DFT results

r²SCAN gives intermetallic La2Pd3PtSn4 in No. 115 a platinum electric field gradient (V_zz) of -1.90 ×10²¹ V/m² and an EFG asymmetry (Pt) of 0.00.
r²SCAN predicts that intermetallic ScAu in No. 62 has a gold electric field gradient (V_zz) of 21.9 ×10²¹ V/m² and an EFG asymmetry (Au) of 0.67.
r²SCAN gives intermetallic Ni3PtAl4 in No. 123 a platinum electric field gradient (V_zz) of 3.82 ×10²¹ V/m² and an EFG asymmetry (Pt) of 0.00.
r2SCAN+U gives NiIrTeO6 in P-31c an iridium electric field gradient (V_zz) of 21.0 ×10²¹ V/m² and an EFG asymmetry (Ir) of 0.00.
r²SCAN predicts that Y2Pt4AuGe3 in P-4m2 has a gold electric field gradient (V_zz) of -15.7 ×10²¹ V/m², an EFG asymmetry (Au) of 0.00, an unsigned quadrupole coupling constant (QCC) of Au of 207 MHz and a highest Au NQR frequency of 104 MHz.
r2SCAN+rVV10 gives MnTeS2 in No. 10 a tellurium electric field gradient (V_zz) of -58.4 ×10²¹ V/m² and an EFG asymmetry (Te) of 0.25.
r2SCAN+rVV10 gives AuSbCl6 in No. 2 a gold electric field gradient (V_zz) of -31.0 ×10²¹ V/m², an EFG asymmetry (Au) of 0.10, an unsigned quadrupole coupling constant (QCC) of Au of 410 MHz and a highest Au NQR frequency of 205 MHz.
r²SCAN predicts that HfPt2Au in P4/mmm has a hafnium electric field gradient (V_zz) of 8.05 ×10²¹ V/m², an unsigned quadrupole coupling constant (QCC) of Hf of 656 MHz, a highest Hf NQR frequency of 140 MHz, a platinum electric field gradient (V_zz) of -17.1 ×10²¹ V/m² and an EFG asymmetry (Pt) of 0.00.
r²SCAN predicts that LiSr3OsO6 (lithium strontium osmium oxide) in No. 167 has an osmium electric field gradient (V_zz) of -3.08 ×10²¹ V/m², an EFG asymmetry (Os) of 0.00, an unsigned quadrupole coupling constant (QCC) of Os of 64.0 MHz and a highest Os NQR frequency of 32.0 MHz.
r²SCAN predicts that AuSnIrS3 in Cmcm has a gold electric field gradient (V_zz) of 32.6 ×10²¹ V/m², an EFG asymmetry (Au) of 0.58, an unsigned quadrupole coupling constant (QCC) of Au of 431 MHz and a highest Au NQR frequency of 228 MHz.
r²SCAN gives Sc5Pt4Ge6 (scandium platinum germanide) in No. 71 a platinum electric field gradient (V_zz) of 15.8 ×10²¹ V/m² and an EFG asymmetry (Pt) of 0.46.
r²SCAN predicts that intermetallic Y2Pt2Sn in No. 65 has a platinum electric field gradient (V_zz) of 38.8 ×10²¹ V/m² and an EFG asymmetry (Pt) of 0.44.